Calculated properties

Task: estimate the B3LYP-D4/C-PCM result for the first intermediate in the aqueous cleavage of the Si-N bond of SiH(OH)2-NHSiH3 (a cluster model of silicon nitride) by water (helped by H3PO4) (3 further explicit waters, etchant at 1 mol/L, associative path; at this point: adduct).
Answer: Si-N distance (bond to the leaving group) 1.978 Å

Task: estimate the B3LYP-D4/C-PCM result for the third transition state in the aqueous cleavage of the Si-N bond of Si(NH2)3-NHSi(CH3)3 (a cluster model of SiCN) by HF with H3O⁺ (3 further explicit waters, etchant at 1 mol/L, its parts already together, associative path; at this point: 2 H transfers).
Answer: Si-N distance (bond to the leaving group) 1.793 Å and magnitude of the imaginary frequency 1080 cm-1

Task: estimate the B3LYP-D4/C-PCM result for the second transition state in the aqueous cleavage of the Si-N bond of SiF3-NHSiH3 (a cluster model of silicon nitride) by F⁻ (3 further explicit waters, etchant at 1 mol/L, associative path; at this point: Si-O forms).
Answer: Si-N distance (bond to the leaving group) 1.748 Å, magnitude of the imaginary frequency 94 cm-1, Si-O distance (forming bond) 2.518 Å and angle between the forming bond and the bond to the leaving group 82 degrees

Q: What does ωB97X-D3(BJ) give for the transition state of the gas-phase reaction Si(CH3)3(N(CH3)2) + C6H5OH → Si(CH3)3(OC6H5) + HN(CH3)2 (singlet path; second reactant: a molecular model of a phenolic hydroxyl; surface modeled: an oxidised carbon mask, or a resist)?
A: The Si-N distance (breaking bond) is 1.90 Å, the Si-N Mayer bond order (breaking bond) is 0.74, the H-O distance (breaking bond) is 1.58 Å, the H-O Mayer bond order (breaking bond) is 0.18, the Si-O distance (forming bond) is 2.33 Å and the Si-O Mayer bond order (forming bond) is 0.31.

Q: What does ωB97X-D3(BJ) give for the transition state of the gas-phase protolysis Si(CH3)3(N(CH3)2) + HI → SiI(CH3)3 + HN(CH3)2 (reaction step 2 of 2 on the singlet potential energy surface)?
A: The Si-N distance (bond that the reaction breaks) is 2.09 Å, the Si-N Mayer bond order (bond that the reaction breaks) is 0.58, the H-I distance (bond that the reaction breaks) is 2.47 Å, the H-I Mayer bond order (bond that the reaction breaks) is 0.09, the Si-I distance (bond that the reaction forms) is 2.78 Å and the Si-I Mayer bond order (bond that the reaction forms) is 0.68.

Task: estimate the B3LYP-D4/C-PCM result for the first intermediate in the aqueous cleavage of the Si-N bond of Si(NH2)3-NH2 (a cluster model of silicon nitride) by HF with HCl (3 further explicit waters, etchant at 1 mol/L, its parts already together, associative path; at this point: adduct).
Answer: Si-N distance (bond to the leaving group) 1.731 Å, Si-F distance (new bond) 1.654 Å and angle between the new bond and the bond to the leaving group 113 degrees

Q: What does B3LYP-D4/C-PCM give for the first transition state in the aqueous cleavage of the Si-N bond of Si(NH2)2F-NHSiH3 (a cluster model of silicon nitride) by water (helped by NH4⁺) (3 further explicit waters, etchant at 1 mol/L, associative path; at this point: Si-O forms)?
A: The Si-N distance (bond to the leaving group) is 1.714 Å, the magnitude of the imaginary frequency is 38 cm-1, the Si-O distance (forming bond) is 2.710 Å and the angle between the forming bond and the bond to the leaving group is 80 degrees.

Task: estimate the B3LYP-D4/C-PCM result for the sixth transition state in the aqueous cleavage of the Si-N bond of Si(OSiH3)2(NH2)-NHSiH3 (a cluster model of silicon oxynitride) by water (helped by H3PO4) (3 further explicit waters, etchant at 1 mol/L, associative path; at this point: Si-N breaks).
Answer: Si-N distance (bond to the leaving group) 2.503 Å and magnitude of the imaginary frequency 165 cm-1